Calculated properties

1. WPt<sub>3</sub> (space group #194): DFT (PBEsol) phonon contribution to the basal-plane electrical resistivity at 300 K 16.48 uOhm cm, ρ<sub>c</sub> (phonon-limited, 300 K) 47.60 uOhm cm, EPC constant λ 0.294, 300 K electron mean free path 7.452 nm
2. RuNiIr (space group I4mm): r2SCAN meta-GGA phonon contribution to the basal-plane electrical resistivity at 300 K 10.10 uOhm cm, ρ<sub>c</sub> (phonon-limited, 300 K) 14.32 uOhm cm, EPC constant λ 0.457, 300 K electron mean free path 4.855 nm
3. LaPtNiAl (space group #160): r2SCAN meta-GGA phonon contribution to the basal-plane electrical resistivity at 300 K 17.52 uOhm cm, ρ<sub>c</sub> (phonon-limited, 300 K) 36.84 uOhm cm, EPC constant λ 0.484, 300 K electron mean free path 6.133 nm
4. Hf<sub>2</sub>GaSb<sub>3</sub> (space group #115), lattice parameters set to Hf<sub>2</sub>SnSb<sub>3</sub> values: r2SCAN meta-GGA phonon contribution to the basal-plane electrical resistivity at 300 K 43.30 uOhm cm, ρ<sub>c</sub> (phonon-limited, 300 K) 156.3 uOhm cm, EPC constant λ 0.670, 300 K electron mean free path 4.211 nm
5. MoCu<sub>2</sub>Al (space group #123): r2SCAN meta-GGA phonon contribution to the basal-plane electrical resistivity at 300 K 20.73 uOhm cm, ρ<sub>c</sub> (phonon-limited, 300 K) 20.37 uOhm cm, EPC constant λ 0.301, 300 K electron mean free path 7.507 nm
6. NbAsP (space group P4/nmm), on the lattice of HfAsP: DFT (PBEsol) phonon contribution to the basal-plane electrical resistivity at 300 K 37.01 uOhm cm, ρ<sub>c</sub> (phonon-limited, 300 K) 78.33 uOhm cm, EPC constant λ 0.728, 300 K electron mean free path 3.245 nm
7. Zr<sub>4</sub>GaSi (space group #97): r2SCAN meta-GGA phonon contribution to the basal-plane electrical resistivity at 300 K 39.52 uOhm cm, ρ<sub>c</sub> (phonon-limited, 300 K) 19.81 uOhm cm, EPC constant λ 0.391, 300 K electron mean free path 4.626 nm
8. Ti<sub>4</sub>HfRu (space group #123): r2SCAN meta-GGA phonon contribution to the basal-plane electrical resistivity at 300 K 34.90 uOhm cm, ρ<sub>c</sub> (phonon-limited, 300 K) 85.02 uOhm cm, EPC constant λ 0.716, 300 K electron mean free path 2.713 nm